Simulation summary

formula, symmetry, theory, energy relative to the ordered Immm structure [meV per atom]
Sn3SiO8, "Cmmm, No. 65", MACE-MPA-0 (machine-learned potential), -15.39
HfSnSi2O8, "Pmmm, No. 47", PET-MAD-S 1.6+D3(BJ) (machine-learned potential), -9.335